Computed values

Within DFT-HSE06, ZnSb2F8 (space group C2/m, no. 12) is found to have a theoretical band gap of 5.77 eV. Within DFT-r2SCAN, LuMnSi (space group Pnma, no. 62) is found to have a bulk modulus of 92 GPa. Within r2SCAN+rVV10, ordered Mg0.5Hg0.5Se (space group Pmn21, no. 31) is found to have a lowest optical vibration at Γ of 18 cm⁻¹ and a highest vibration at Γ, with the longitudinal shift of 315 cm⁻¹. Within r2SCAN+rVV10, HgGa4Sb4Te (space group Cm, no. 8) is found to have a magnetic moment of 0.00 μB per atom. TiMnAs2 (space group P-3m1, no. 164) was studied in DFT-r2SCAN, where its shear modulus equals 63 GPa and its Young's modulus equals 153 GPa. Within r2SCAN+rVV10, Zn2TaN3 (space group Cmc21) is found to have a lowest optical vibration at Γ of 95 cm⁻¹, a highest vibration at Γ, with the longitudinal shift of 850 cm⁻¹ and a polar coupling factor 1/ε∞ − 1/ε0 of 0.0732. Within DFT-r2SCAN, Na2Zn3F8 (space group C2/m) is found to have a density of 3.91 g/cm³, an energy above competing phases of 20 meV/atom and a cohesive energy of 3.75 eV/atom. Nd4InTe3 (001) (space group I4/mmm, no. 139) was studied in DFT-r2SCAN, where its surface energy equals 0.56 J/m². Within DFT-r2SCAN, Mg2TaAlB8 (space group P6/mmm) is found to have a density of 5.21 g/cm³, an energy above competing phases of 15 meV/atom, a cohesive energy of 5.71 eV/atom and a states at Fermi level of 0.16 per eV per atom. Ga2TiO5 (space group Cmcm, no. 63) was studied in DFT-HSE06, where its volume equals 11.1 Å³ per atom. Ag2CdSiS4 (space group I-42m, no. 121) was studied in r2SCANh, where its magnetic moment equals 0.00 μB per atom. Within DFT-HSE06, chalcopyrite CuGaTe2 (space group I-42d, no. 122) is found to have a theoretical least direct gap of 1.39 eV and a theoretical band gap with spin-orbit coupling of 1.14 eV. Experiment gives it a band gap of 1.23 eV (chalcopyrite).